When chlorine hopping between interstitial positions in Al2 Pt1 (space group Fm3̄m) (stable configuration: substitutional Cl on the Pt sublattice plus the ejected Pt atom) is calculated with RPBE + harmonic transition-state theory on rescaled r2SCAN geometries and vibrations (remark: not checked against measurements; the lowest interstitial has a host atom off its site, which may take a high barrier to reach; in the undisturbed crystal it would dissolve less, bind to vacancies much more strongly and perhaps move faster; an unconverged hop may be higher; reaching this path from the most stable site may cost more), the log10 of the diffusion coefficient in m²/s at 100 °C is -33.1, the log10 of the diffusion coefficient in m²/s at 400 °C is -21.5, the log10 of the diffusion coefficient in m²/s at 800 °C is -16.1, the diffusion activation energy Q (from the slope of the Arrhenius plot at 400 °C) is 1.93 eV and the log10 of the diffusion pre-exponential factor D0 (m²/s) at 400 °C is -7.1. We ran RPBE + harmonic transition-state theory on rescaled r2SCAN geometries and vibrations on an added chlorine atom in amorphous W₂C (avg. over cells, w/o tunneling) (remark: not checked against measurements; the glass itself settled at a saddle, which makes this unsure; a most stable site has a host atom moved to another place, and a lower one may have been missed; mostly host atoms move at a saddle, so the prefactor is poor; a site's energy may be too low, if the glass itself settled; for H in metallic glasses such barriers are mostly above the measured ones; a learned potential made the glass; may be off by several orders of magnitude) and found that its log10 of the diffusion coefficient in m²/s at 25 °C is -66.1, its log10 of the diffusion coefficient in m²/s at 100 °C is -54.2 and its log10 of the diffusion coefficient in m²/s at 400 °C is -33.1. We ran PBEsol + harmonic transition-state theory on rescaled r2SCAN geometries and vibrations on argon hopping between interstitial positions in Al3 Ti1 (space group I4/mmm) (kick-out configuration with Ar in place of Al at the energy minimum, transport in the fastest direction, lying within the (001) plane) (remark: not checked against measurements; the lowest interstitial has a host atom off its site, which may take a high barrier to reach; in the undisturbed crystal it would dissolve less, bind to vacancies much more strongly and perhaps move faster; one saddle of the network is mostly a move of host atoms, with an assumed prefactor; most of the impurity would be trapped at vacancies, so a measured diffusivity would be lower; reaching this path from the most stable site may cost more) and found that its log10 of the diffusion coefficient in m²/s at 100 °C is -21.6, its log10 of the diffusion coefficient in m²/s at 400 °C is -15.0, its log10 of the diffusion coefficient in m²/s at 800 °C is -12.0, its diffusion activation energy Q (from the slope of the Arrhenius plot at 400 °C) is 1.09 eV and its log10 of the diffusion pre-exponential factor D0 (m²/s) at 400 °C is -6.9. We ran r2SCAN + harmonic transition-state theory on rescaled RPBE geometries and vibrations on fluorine hopping between interstitial positions in Co (space group P6₃/mmc) (spin-polarized, FM order) (remark: not checked against measurements; this functional tends to overestimate metals' moments; most of the impurity would be trapped at vacancies, so a measured diffusivity would be lower) and found that its log10 of the diffusion coefficient in m²/s at 100 °C is -12.1, its log10 of the diffusion coefficient in m²/s at 400 °C is -9.7, its log10 of the diffusion coefficient in m²/s at 800 °C is -8.6, its diffusion activation energy Q (from the slope of the Arrhenius plot at 400 °C) is 0.40 eV and its log10 of the diffusion pre-exponential factor D0 (m²/s) at 400 °C is -6.7.